## SiH3SiH2SiH2 adsorbed on Si-terminated TaSi2(10-12) precovered with 9.2 Cl per nm², 1.53 nm² cell
rev-vdW-DF2 results
remark: the surface itself rearranges; the layer rearranges into a higher form than its reference, and a lower one may exist; the layer has a lower arrangement that the search missed; may include a further rebuilding of the surface; the layer is metastable
shortest Si(adsorbate)–Si(surface) bond length: 2.31 angstrom
d_min(Si–Ta), adsorbate Si to surface Ta: 2.92 angstrom
d_min(H–Ta), adsorbate H to surface Ta: 1.93 angstrom
d_min(H–Si), adsorbate H to surface Si: 1.80 angstrom
maximum Si–H bond distance in the adsorbate: 1.64 angstrom
longest Si-Si bond length in the adsorbate: 2.39 angstrom